RhZn2Al6 intermetallic (P-62m, #189), (10-10) facet, 6.1 Å film by HSE03 → density of states within about 0.2 eV of the Fermi energy 0.364 states/eV per atom
Fe5Rh intermetallic, slab cut parallel to the (100) plane, about 13 Å thick, with Os for the outermost Fe by hybrid DFT (HSE06) → calculated band gap 0.0 eV
Y3Ag3Ga8 intermetallic (C2/m, #12), Sc on the Y site (17-fold site), 1 in 6 by SevenNet-0 (machine-learned potential) → substitutional energy 0.5 eV
Ba2SrGaO (P4/mmm) by DFT (PBEsol) → cell volume per atom 29 Å^3/atom